Computed values

Au2Ga2Sn (space group P63/mmc), (0001) surface, 19.1 Å film; r2SCAN meta-GGA; average nearest-neighbor distance 2.637 angstrom; slab thickness between the outermost nuclei 17.29 angstrom; minimum nearest-neighbour distance 2.571 angstrom